RbLiTlI₃ (space group P2₁/m, no. 11) was studied in r2SCAN+rVV10, where its zz component of the Rb electric-field-gradient tensor in its principal axis system equals 1.63 ×10²¹ V/m², its asymmetry parameter of the electric field gradient at Rb equals 0.34, its absolute value of the nuclear quadrupole coupling constant of rubidium equals 5.25 MHz, its highest Rb NQR frequency equals 2.67 MHz, its zz component of the Li electric-field-gradient tensor in its principal axis system equals -0.034 ×10²¹ V/m² and its asymmetry parameter of the electric field gradient at Li equals 0.86.

Sr₂CeTa₂N₆ (space group I4/mmm, no. 139) was studied in DFT-r2SCAN, where its zz component of the Sr electric-field-gradient tensor in its principal axis system equals -0.59 ×10²¹ V/m², its asymmetry parameter of the electric field gradient at Sr equals 0.00, its absolute value of the nuclear quadrupole coupling constant of strontium equals 4.32 MHz, its highest Sr NQR frequency equals 0.720 MHz, its zz component of the Ce electric-field-gradient tensor in its principal axis system equals -0.88 ×10²¹ V/m² and its asymmetry parameter of the electric field gradient at Ce equals 0.00.

Ag3TeS4 (space group I-42m) was studied in r2SCAN+rVV10, where its zz component of the Te electric-field-gradient tensor in its principal axis system equals -0.21 ×10²¹ V/m², its asymmetry parameter of the electric field gradient at Te equals 0.00, its zz component of the S electric-field-gradient tensor in its principal axis system equals 15.5 ×10²¹ V/m², its asymmetry parameter of the electric field gradient at S equals 0.04, its absolute value of the nuclear quadrupole coupling constant of sulfur equals 26.0 MHz and its highest S NQR frequency equals 13.0 MHz.

CuMg₂GaS₄ (space group I4̄2m, no. 121) was studied in DFT-r2SCAN, where its zz component of the S electric-field-gradient tensor in its principal axis system equals 8.18 ×10²¹ V/m², its asymmetry parameter of the electric field gradient at S equals 0.34, its absolute value of the nuclear quadrupole coupling constant of sulfur equals 13.7 MHz and its highest S NQR frequency equals 7.00 MHz.